W-O bond breaking by HF$_{2}$⁻(aq) in WO$_{3}$ modeled as a WO$_{2}$(OH)-OWO$_{2}$OH cluster, microsolvated by 6 extra waters, 1 mol/L etchant, metal binds the entering ligand first
functional: ωB97M-V/SMD//B3LYP-D4
remark: this method missed its lab check; the metal has fewer neighbors than in many solids, so may react far more easily than its film; the metal may hold too few waters; ωB97M-V's barriers on metals are below measured ones; forms with a further bridge, which can be much lower, were left out
gas-phase electronic part of the Gibbs energy barrier at 25 °C: 111.8 kJ/mol
continuum solvation part of the Gibbs energy barrier at 25 °C: -51.2 kJ/mol
zero-point part of the Gibbs energy barrier at 25 °C: -7.5 kJ/mol
thermal enthalpy part of the Gibbs energy barrier at 25 °C: 2.9 kJ/mol
entropic (-TΔS) part of the Gibbs energy barrier at 25 °C: -6.8 kJ/mol

Ge-Ge bond-breaking attack of NH$_{2}$O⁻(aq) on the GeH(GeH$_{3}$)(OH)-GeH$_{3}$ cluster model of germanium, 3 extra explicit H2O, [etchant] = 1 M, associative pathway
functional: ωB97M-V/SMD//B3LYP-D4
remark: this method missed its lab check; ωB97M-V's barriers for Ge and SiGe are far above those from measured etch rates
gas-phase electronic part of the Gibbs energy barrier at 25 °C: -32.9 kJ/mol
continuum solvation part of the Gibbs energy barrier at 25 °C: 66.7 kJ/mol
zero-point part of the Gibbs energy barrier at 25 °C: -9.2 kJ/mol
thermal enthalpy part of the Gibbs energy barrier at 25 °C: 3.0 kJ/mol
entropic (-TΔS) part of the Gibbs energy barrier at 25 °C: 45.3 kJ/mol

aqueous Ge-O scission with H$_{2}$O$_{2}$ as the etching species (no O-O cleavage, Ge(OGeH$_{3}$)(OH)$_{2}$-OGeH$_{3}$ cluster for GeO$_{2}$), 3 extra explicit H2O, [etchant] = 1 M, associative pathway
functional: ωB97M-V/SMD//B3LYP-D4
remark: this method missed its lab check
gas-phase electronic part of the Gibbs energy barrier at 25 °C: -77.6 kJ/mol
continuum solvation part of the Gibbs energy barrier at 25 °C: 75.0 kJ/mol
zero-point part of the Gibbs energy barrier at 25 °C: 1.1 kJ/mol
thermal enthalpy part of the Gibbs energy barrier at 25 °C: -4.2 kJ/mol

oxidation of the Si–Ge bond in the SiGe cluster model Si(OH)$_{3}$-Ge(SiH$_{3}$)$_{3}$ by H$_{2}$O$_{2}$ in aqueous solution, 1 M etchant, +3 explicit H2O, multi-step oxidation
functional: ωB97M-V/SMD//B3LYP-D4
remark: this method missed its lab check; ωB97M-V's barriers for Ge and SiGe are far above those from measured etch rates
gas-phase electronic part of the Gibbs energy barrier at 25 °C: -43.8 kJ/mol
continuum solvation part of the Gibbs energy barrier at 25 °C: 66.3 kJ/mol
zero-point part of the Gibbs energy barrier at 25 °C: 5.0 kJ/mol
thermal enthalpy part of the Gibbs energy barrier at 25 °C: -4.6 kJ/mol
entropic (-TΔS) part of the Gibbs energy barrier at 25 °C: 63.2 kJ/mol

silicon-germanium bond oxidation by an aqueous etchant of H$_{2}$O$_{2}$ plus HCl in the SiH(GeH$_{3}$)$_{2}$-GeH$_{3}$ cluster used to model SiGe, one-step oxidation mechanism, with 3 additional explicit waters, etchant as a preformed complex at 1 M
functional: ωB97M-V/SMD//B3LYP-D4
remark: this method missed its lab check; ωB97M-V's barriers for Ge and SiGe are far above those from measured etch rates
gas-phase electronic part of the Gibbs energy barrier at 25 °C: 134.9 kJ/mol
continuum solvation part of the Gibbs energy barrier at 25 °C: -45.5 kJ/mol
zero-point part of the Gibbs energy barrier at 25 °C: -2.2 kJ/mol
thermal enthalpy part of the Gibbs energy barrier at 25 °C: 0.7 kJ/mol
entropic (-TΔS) part of the Gibbs energy barrier at 25 °C: 53.3 kJ/mol

aqueous reaction in which H$_{2}$O$_{2}$ combined with NH$_{3}$ oxidizes the silicon–silicon bond of SiH(OH)$_{2}$-SiH$_{3}$ (a molecular model of silicon), 1 mol dm⁻³ preassociated etchant, 3 further water molecules treated explicitly, oxidation in more than one elementary step
functional: ωB97M-V/SMD//B3LYP-D4
remark: this method missed its lab check
gas-phase electronic part of the Gibbs energy barrier at 25 °C: -10.2 kJ/mol
continuum solvation part of the Gibbs energy barrier at 25 °C: -16.3 kJ/mol
zero-point part of the Gibbs energy barrier at 25 °C: 13.2 kJ/mol
thermal enthalpy part of the Gibbs energy barrier at 25 °C: -4.2 kJ/mol
entropic (-TΔS) part of the Gibbs energy barrier at 25 °C: 63.7 kJ/mol

cleavage of the Si–O bond by HF in water for the SiF$_{3}$-OSiH$_{3}$ cluster model of SiO$_{2}$, no further explicit solvent waters, etchant at 1 M, associative pathway
functional: ωB97M-V/SMD//B3LYP-D4
remark: this method missed its lab check
gas-phase electronic part of the Gibbs energy barrier at 25 °C: 73.0 kJ/mol
continuum solvation part of the Gibbs energy barrier at 25 °C: -3.9 kJ/mol
zero-point part of the Gibbs energy barrier at 25 °C: 0.2 kJ/mol
thermal enthalpy part of the Gibbs energy barrier at 25 °C: -3.7 kJ/mol
entropic (-TΔS) part of the Gibbs energy barrier at 25 °C: 36.5 kJ/mol

acidic hydrolysis of Si(OH)$_{3}$-OH at the Si-O bond by H$_{3}$O⁺ in aqueous solution, 2 extra explicit H2O, [etchant] = 1 M, associative pathway
functional: ωB97M-V/SMD//B3LYP-D4
remark: this method missed its lab check; probably too high, as the hydronium must stay beside the bond
gas-phase electronic part of the Gibbs energy barrier at 25 °C: -57.5 kJ/mol
continuum solvation part of the Gibbs energy barrier at 25 °C: 62.4 kJ/mol
zero-point part of the Gibbs energy barrier at 25 °C: 4.3 kJ/mol
thermal enthalpy part of the Gibbs energy barrier at 25 °C: -1.3 kJ/mol
entropic (-TΔS) part of the Gibbs energy barrier at 25 °C: 48.8 kJ/mol

attack of OH⁻ on SiF$_{3}$-CH$_{2}$Si(OH)$_{3}$ (a cluster representing SiC or SiCO) with Si–C cleavage in water, 3 extra explicit H2O, [etchant] = 1 M, associative pathway
functional: ωB97M-V/SMD//B3LYP-D4
remark: this method missed its lab check
gas-phase electronic part of the Gibbs energy barrier at 25 °C: 168.3 kJ/mol
continuum solvation part of the Gibbs energy barrier at 25 °C: -16.8 kJ/mol
zero-point part of the Gibbs energy barrier at 25 °C: -13.1 kJ/mol
thermal enthalpy part of the Gibbs energy barrier at 25 °C: -2.0 kJ/mol
entropic (-TΔS) part of the Gibbs energy barrier at 25 °C: 4.5 kJ/mol

cleavage of the Zr–O bond by H$_{3}$PO$_{4}$ in water for the Zr(OH)$_{3}$-OZr(OH)$_{3}$ cluster model of ZrO$_{2}$, 1 explicit waters added, 1 mol/L etchant, incoming group attaches to the metal first
functional: ωB97M-V/SMD//B3LYP-D4
remark: this method missed its lab check; the metal has fewer neighbors than in many solids, so may react far more easily than its film; the metal may hold too few waters; ωB97M-V's barriers on metals are below measured ones; forms with a further bridge, which can be much lower, were left out
gas-phase electronic part of the Gibbs energy barrier at 25 °C: 84.4 kJ/mol
continuum solvation part of the Gibbs energy barrier at 25 °C: -36.0 kJ/mol
zero-point part of the Gibbs energy barrier at 25 °C: 1.1 kJ/mol
thermal enthalpy part of the Gibbs energy barrier at 25 °C: -7.6 kJ/mol
entropic (-TΔS) part of the Gibbs energy barrier at 25 °C: 16.7 kJ/mol

the aqueous cleavage of the Si-O bond of Si(OH)3-OSi(CH3)3 (a cluster model of a silylated oxide or low-k film) by HF, 3 further explicit waters, etchant at 1 mol/L, associative path
functional: ωB97M-V/SMD//B3LYP-D4
remark: this method missed its lab check
gas-phase electronic part of the Gibbs energy barrier at 25 °C: 24.6 kJ/mol
continuum solvation part of the Gibbs energy barrier at 25 °C: -27.2 kJ/mol
zero-point part of the Gibbs energy barrier at 25 °C: 7.4 kJ/mol
thermal enthalpy part of the Gibbs energy barrier at 25 °C: -4.0 kJ/mol
entropic (-TΔS) part of the Gibbs energy barrier at 25 °C: 61.9 kJ/mol

F⁻ attack, with NH$_{4}$⁺, on the Si-Si bond of SiH$_{2}$-Si in water, at an edge site of a ten-atom Si cluster capped with H that models a Si(100) surface, 3 extra explicit H2O, [preassociated etchant] = 1 M, associative mechanism
functional: ωB97M-V/SMD//B3LYP-D4
remark: this method missed its lab check
gas-phase electronic part of the Gibbs energy barrier at 25 °C: 93.9 kJ/mol
continuum solvation part of the Gibbs energy barrier at 25 °C: -47.5 kJ/mol
zero-point part of the Gibbs energy barrier at 25 °C: -4.1 kJ/mol
thermal enthalpy part of the Gibbs energy barrier at 25 °C: 1.0 kJ/mol
entropic (-TΔS) part of the Gibbs energy barrier at 25 °C: 53.3 kJ/mol

aqueous oxidation of the Si-As bond of SiH2(OH)-AsH2 (a cluster model of arsenic-doped silicon) by H2O2 with F⁻, 1 mol dm⁻³ preassociated etchant, 3 further water molecules treated explicitly, oxidation in more than one elementary step
functional: ωB97M-V/SMD//B3LYP-D4
remark: this method missed its lab check
gas-phase electronic part of the Gibbs energy barrier at 25 °C: -11.3 kJ/mol
continuum solvation part of the Gibbs energy barrier at 25 °C: 44.5 kJ/mol
zero-point part of the Gibbs energy barrier at 25 °C: -5.2 kJ/mol
thermal enthalpy part of the Gibbs energy barrier at 25 °C: 4.8 kJ/mol
entropic (-TΔS) part of the Gibbs energy barrier at 25 °C: 38.6 kJ/mol

OH⁻ attack on SiH$_{2}$(OH)-H in water leading to Si–H cleavage, 3 extra explicit H2O, [etchant] = 1 M, associative pathway
functional: ωB97M-V/SMD//B3LYP-D4
remark: this method missed its lab check
gas-phase electronic part of the Gibbs energy barrier at 25 °C: 79.9 kJ/mol
continuum solvation part of the Gibbs energy barrier at 25 °C: -22.2 kJ/mol
zero-point part of the Gibbs energy barrier at 25 °C: -6.9 kJ/mol
thermal enthalpy part of the Gibbs energy barrier at 25 °C: -3.9 kJ/mol
entropic (-TΔS) part of the Gibbs energy barrier at 25 °C: 9.3 kJ/mol

aqueous oxidation of the Si-H bond of SiH3-H by peracetic acid with HF, one-step oxidation mechanism, with 3 additional explicit waters, etchant as a preformed complex at 1 M
functional: ωB97M-V/SMD//B3LYP-D4
remark: this method missed its lab check
gas-phase electronic part of the Gibbs energy barrier at 25 °C: 131.3 kJ/mol
continuum solvation part of the Gibbs energy barrier at 25 °C: -31.3 kJ/mol
zero-point part of the Gibbs energy barrier at 25 °C: -1.8 kJ/mol
thermal enthalpy part of the Gibbs energy barrier at 25 °C: -2.0 kJ/mol
entropic (-TΔS) part of the Gibbs energy barrier at 25 °C: 43.5 kJ/mol

the aqueous cleavage of the Sn-N bond of Sn(OH)3-NHSn(OH)3 (a cluster model of the oxidised surface of a nitride of Sn) by OH⁻, 3 further explicit waters, etchant at 1 mol/L, hydrolysis
functional: ωB97M-V/SMD//B3LYP-D4
remark: this method missed its lab check; the metal has fewer neighbors than in many solids, so may react far more easily than its film; the metal may hold too few waters; ωB97M-V's barriers on metals are below measured ones; forms with a further bridge, which can be much lower, were left out
gas-phase electronic part of the Gibbs energy barrier at 25 °C: 44.2 kJ/mol
continuum solvation part of the Gibbs energy barrier at 25 °C: 20.3 kJ/mol
zero-point part of the Gibbs energy barrier at 25 °C: -2.1 kJ/mol
thermal enthalpy part of the Gibbs energy barrier at 25 °C: -1.3 kJ/mol
entropic (-TΔS) part of the Gibbs energy barrier at 25 °C: 2.0 kJ/mol

aqueous oxidation of the Si-Si bond of Si(OH)3-SiH2PH2 (a cluster model of phosphorus-doped silicon) by HO2⁻, 1 M etchant, +3 explicit H2O, multi-step oxidation
functional: ωB97M-V/SMD//B3LYP-D4
remark: this method missed its lab check
gas-phase electronic part of the Gibbs energy barrier at 25 °C: 23.6 kJ/mol
continuum solvation part of the Gibbs energy barrier at 25 °C: 21.9 kJ/mol
zero-point part of the Gibbs energy barrier at 25 °C: -4.0 kJ/mol
thermal enthalpy part of the Gibbs energy barrier at 25 °C: -1.2 kJ/mol
entropic (-TΔS) part of the Gibbs energy barrier at 25 °C: 3.3 kJ/mol

cleavage of the Si-N bond in Si(NH$_{2}$)$_{3}$-NH$_{2}$ (a Si3N4 model cluster) by aqueous F⁻, 4 extra explicit H2O, [etchant] = 1 M, associative pathway
functional: ωB97M-V/SMD//B3LYP-D4
remark: this method missed its lab check; ωB97M-V's Si-N barriers are far below those from measured etch rates
gas-phase electronic part of the Gibbs energy barrier at 25 °C: -34.0 kJ/mol
continuum solvation part of the Gibbs energy barrier at 25 °C: 20.3 kJ/mol
zero-point part of the Gibbs energy barrier at 25 °C: 11.7 kJ/mol
thermal enthalpy part of the Gibbs energy barrier at 25 °C: -2.8 kJ/mol
entropic (-TΔS) part of the Gibbs energy barrier at 25 °C: 57.6 kJ/mol

cleavage of the Si-N bond in SiF$_{3}$-N(SiH$_{3}$)$_{2}$ (a Si3N4 model cluster) by aqueous F⁻, 2 extra explicit H2O, [etchant] = 1 M, associative pathway
functional: ωB97M-V/SMD//B3LYP-D4
remark: this method missed its lab check; ωB97M-V's Si-N barriers are far below those from measured etch rates
gas-phase electronic part of the Gibbs energy barrier at 25 °C: 112.9 kJ/mol
continuum solvation part of the Gibbs energy barrier at 25 °C: -52.4 kJ/mol
zero-point part of the Gibbs energy barrier at 25 °C: -12.8 kJ/mol
thermal enthalpy part of the Gibbs energy barrier at 25 °C: -8.0 kJ/mol
entropic (-TΔS) part of the Gibbs energy barrier at 25 °C: 19.5 kJ/mol

aqueous cleavage of the Si-C bond of Si(OH)2-CH2 in the ring Si(OH)2CH2(SiH2CH2)2 (a cluster model of SiC or SiCO) by HF2⁻, 3 extra explicit H2O, [etchant] = 1 M, associative pathway
functional: ωB97M-V/SMD//B3LYP-D4
remark: this method missed its lab check
gas-phase electronic part of the Gibbs energy barrier at 25 °C: -36.9 kJ/mol
continuum solvation part of the Gibbs energy barrier at 25 °C: 124.9 kJ/mol
zero-point part of the Gibbs energy barrier at 25 °C: 8.3 kJ/mol
thermal enthalpy part of the Gibbs energy barrier at 25 °C: -2.4 kJ/mol
entropic (-TΔS) part of the Gibbs energy barrier at 25 °C: 59.1 kJ/mol

Ge(SiH$_{3}$)$_{3}$–SiH$_{3}$ + H2O (aqueous Ge–Si cleavage assisted by NH$_{3}$, SiGe cluster model), 3 extra explicit H2O, [etchant] = 1 M, direct route, no adduct
functional: ωB97M-V/SMD//B3LYP-D4
remark: this method missed its lab check; ωB97M-V's barriers for Ge and SiGe are far above those from measured etch rates
gas-phase electronic part of the Gibbs energy barrier at 25 °C: 157.4 kJ/mol
continuum solvation part of the Gibbs energy barrier at 25 °C: -31.6 kJ/mol
zero-point part of the Gibbs energy barrier at 25 °C: 4.0 kJ/mol
thermal enthalpy part of the Gibbs energy barrier at 25 °C: -1.0 kJ/mol
entropic (-TΔS) part of the Gibbs energy barrier at 25 °C: 57.5 kJ/mol

water-induced Hf–N bond breaking at an oxidized hafnium nitride surface under aqueous conditions (cluster model: HfF$_{3}$-NHHf(OH)$_{3}$), hydrolytic cleavage in neat water with 3 additional explicit waters
functional: ωB97M-V/SMD//B3LYP-D4
remark: this method missed its lab check; the metal has fewer neighbors than in many solids, so may react far more easily than its film; the metal may hold too few waters; ωB97M-V's barriers on metals are below measured ones; forms with a further bridge, which can be much lower, were left out
gas-phase electronic part of the Gibbs energy barrier at 25 °C: 71.6 kJ/mol
continuum solvation part of the Gibbs energy barrier at 25 °C: 0.7 kJ/mol
zero-point part of the Gibbs energy barrier at 25 °C: -7.8 kJ/mol
thermal enthalpy part of the Gibbs energy barrier at 25 °C: 2.6 kJ/mol
entropic (-TΔS) part of the Gibbs energy barrier at 25 °C: -6.9 kJ/mol

aqueous-phase oxidation by peroxyacetic acid of the Si-Si bond in silicon modeled as a Si(OH)$_{3}$-SiH$_{2}$F cluster, 1 M etchant, +3 explicit H2O, multi-step oxidation
functional: ωB97M-V/SMD//B3LYP-D4
remark: this method missed its lab check; a lower path may exist
gas-phase electronic part of the Gibbs energy barrier at 25 °C: -8.0 kJ/mol
continuum solvation part of the Gibbs energy barrier at 25 °C: -3.2 kJ/mol
zero-point part of the Gibbs energy barrier at 25 °C: 10.8 kJ/mol
thermal enthalpy part of the Gibbs energy barrier at 25 °C: -4.8 kJ/mol
entropic (-TΔS) part of the Gibbs energy barrier at 25 °C: 64.1 kJ/mol

Si–Ge bond cleavage in SiH$_{2}$(GeH$_{3}$)-GeH$_{3}$ (a cluster model of SiGe) by HF together with H$_{3}$O⁺ in aqueous solution, 3 extra explicit H2O, [preassociated etchant] = 1 M, associative mechanism
functional: ωB97M-V/SMD//B3LYP-D4
remark: this method missed its lab check; ωB97M-V's barriers for Ge and SiGe are far above those from measured etch rates
gas-phase electronic part of the Gibbs energy barrier at 25 °C: 183.1 kJ/mol
continuum solvation part of the Gibbs energy barrier at 25 °C: -119.9 kJ/mol
zero-point part of the Gibbs energy barrier at 25 °C: 14.3 kJ/mol
thermal enthalpy part of the Gibbs energy barrier at 25 °C: 1.4 kJ/mol
entropic (-TΔS) part of the Gibbs energy barrier at 25 °C: 49.9 kJ/mol